Simulation summary

rev-vdW-DF2 predicts that R-stacked bilayer WS2 sliding from the AbA BcB to the AbA CaC configuration (strain: -4% biaxial, stacking order: bottom → top, anions: uppercase) (remark: not checked against measurements; sensitive to the choice of valence shells) has a shear DW energy (FK model) of 1.064 eV/nm, a tensile domain-wall energy per unit length in the FK model of 1.681 eV/nm and a tensile soliton width (Frenkel-Kontorova model) of 7.79 nm.

rev-vdW-DF2 predicts that anti-aligned bilayer HfSe2 under interlayer sliding (initial stacking AbC AcB, final stacking AbC BaC) (strain: +4% biaxial, stacking order: bottom → top, anions: uppercase) (remark: not checked against measurements; sensitive to the choice of valence shells) has a shear DW energy (FK model) of 0.618 eV/nm, a tensile domain-wall energy per unit length in the FK model of 0.921 eV/nm and a tensile soliton width (Frenkel-Kontorova model) of 6.40 nm.

rev-vdW-DF2 predicts that anti-aligned bilayer PtS2 under interlayer sliding (initial stacking AbC AcB, final stacking AbC BaC) (strain: -2% biaxial, stacking order: bottom → top, anions: uppercase) (remark: not checked against measurements; sensitive to the choice of valence shells) has a shear DW energy (FK model) of 0.858 eV/nm, a tensile domain-wall energy per unit length in the FK model of 1.474 eV/nm and a tensile soliton width (Frenkel-Kontorova model) of 5.15 nm.

DFT-LDA gives a parallel bilayer of InSe sliding from AbbA BccB to AbbA CaaC stacking (under a vertical pressure of 4 GPa, sites lettered from the bottom, anions in capitals) (remark: not checked against measurements) a shear DW energy (FK model) of 1.202 eV/nm, a tensile domain-wall energy per unit length in the FK model of 2.013 eV/nm and a tensile soliton width (Frenkel-Kontorova model) of 3.01 nm.

DFT-LDA gives anti-aligned bilayer HfS2 under interlayer sliding (initial stacking AbC AcB, final stacking AbC BaC) (under a normal load of 2 GPa, stacking sequence read from the bottom, uppercase = anion) (remark: not checked against measurements) a shear DW energy (FK model) of 0.898 eV/nm, a tensile domain-wall energy per unit length in the FK model of 1.396 eV/nm and a tensile soliton width (Frenkel-Kontorova model) of 5.45 nm.

DFT-LDA gives R-stacked bilayer MoSe2 sliding from the AbA BcB to the AbA CaC configuration (under a normal load of 1 GPa, stacking sequence read from the bottom, uppercase = anion) (remark: not checked against measurements) a shear DW energy (FK model) of 1.230 eV/nm, a tensile domain-wall energy per unit length in the FK model of 1.956 eV/nm and a tensile soliton width (Frenkel-Kontorova model) of 4.67 nm.

DFT-LDA gives anti-aligned bilayer SnSe2 under interlayer sliding (initial stacking AbC AcB, final stacking AbC BaC) (under a normal load of 8 GPa, stacking sequence read from the bottom, uppercase = anion) (remark: not checked against measurements) a shear DW energy (FK model) of 1.588 eV/nm, a tensile domain-wall energy per unit length in the FK model of 2.596 eV/nm and a tensile soliton width (Frenkel-Kontorova model) of 2.51 nm.

rev-vdW-DF2 predicts that monolayer α-In2Se3 (tetrahedral side up) sliding over monolayer α-In2Se3 (tetrahedral side down) from the AbBcA BaCcB to the AbBcA CbAaC configuration (strain: +1% biaxial, stacking order: bottom → top, anions: uppercase) (remark: not checked against measurements; sensitive to the choice of valence shells) has a shear DW energy (FK model) of 0.693 eV/nm, a tensile domain-wall energy per unit length in the FK model of 1.242 eV/nm and a tensile soliton width (Frenkel-Kontorova model) of 5.55 nm.

rev-vdW-DF2 gives R-stacked bilayer WSe2 sliding from the AbA BcB to the AbA CaC configuration (strain: +4% biaxial, stacking order: bottom → top, anions: uppercase) (remark: not checked against measurements; sensitive to the choice of valence shells) a shear DW energy (FK model) of 0.886 eV/nm, a tensile domain-wall energy per unit length in the FK model of 1.394 eV/nm and a tensile soliton width (Frenkel-Kontorova model) of 5.46 nm.

optB86b-vdW gives a bilayer of α-In2Se3-type Ga2S3 (fourfold side down) on α-In2Se3-type Ga2S3 (fourfold side up) sliding from AcBbA BcCaB to AcBbA CaAbC stacking (sites lettered from the bottom, anions in capitals) (remark: not checked against measurements; sensitive to the choice of valence shells) a shear DW energy (FK model) of 0.668 eV/nm, a tensile domain-wall energy per unit length in the FK model of 1.220 eV/nm and a tensile soliton width (Frenkel-Kontorova model) of 7.42 nm.

rev-vdW-DF2 predicts that anti-aligned bilayer SnS2 under interlayer sliding (initial stacking AbC AcB, final stacking AbC BaC) (under a normal load of 1 GPa, stacking sequence read from the bottom, uppercase = anion) (remark: not checked against measurements; sensitive to the choice of valence shells) has a shear DW energy (FK model) of 0.931 eV/nm, a tensile domain-wall energy per unit length in the FK model of 1.508 eV/nm and a tensile soliton width (Frenkel-Kontorova model) of 4.48 nm.

optB86b-vdW gives parallel-stacked bilayer H-MoTe2 sliding from AbA BcB to AbA CaC (under a normal load of 1 GPa, stacking sequence read from the bottom, uppercase = anion) (remark: not checked against measurements; sensitive to the choice of valence shells) a shear DW energy (FK model) of 1.093 eV/nm, a tensile domain-wall energy per unit length in the FK model of 1.751 eV/nm and a tensile soliton width (Frenkel-Kontorova model) of 4.39 nm.